First-principles data

Formula & Symmetry & Method & Remark & Formation energy [eV per atom] & expt. \\
\hline
tetragonal CuGe₃Sr & I4mm, no. 107 & vdW-DF-C09 & - & -0.41 & - \\
rhombohedral magnesium cyanamide (MgCN₂) & R-3m, no. 166 & PET-MAD-S 1.6 (machine-learned potential) & - & -0.81 & formation enthalpy = -61 kcal/mol (298 K) \\
Lu3AgGa2 & P4/mmm & PET-OMat-S (machine-learned potential) & doubtful: it relaxed to a cell whose proportions differ from the given one's by over 8% & -0.47 & - \\
rhombohedral BaGe₂Li₂Mg₂ & R-3m, no. 166 & DFT-LDA & - & -0.49 & - \\
hexagonal C₂InPTa₄ & P-6m2, no. 187 & r2SCAN meta-GGA & - & -0.68 & - \\
Mg2Ge4Te3Se3 & Cm & TM & doubtful: it includes the strain energy of another functional's geometry & -0.39 & - \\
Ge3Si & P-3m1 & HSE06 hybrid DFT & doubtful: it includes the strain energy of another functional's geometry & 0.02 & - \\
orthorhombic Hf₄NiZn & Cmmm, no. 65 & AM05 & doubtful: it includes the strain energy of another functional's geometry & -0.23 & - \\
tetragonal Ag₂GeTe₄Zn & I-4, no. 82 & PET-OMAD-S (machine-learned potential) & - & -0.11 & - \\
hexagonal HgP₂ & P6₃/mmc, no. 194 & DFT-LDA & - & 0.04 & - \\
orthorhombic sodium thiophosphate (Na₃PS₄) & Pmn2₁, no. 31 & DFT (PBEsol) & - & -0.85 & - \\
tetragonal NiV & P4/mmm, no. 123 & MS2 & - & -0.20 & - \\